Simulation summary

Sr2PmAlO5 in P4mm
functional: HSE06
remark: 4f levels left out
calculated band gap: 4.66 eV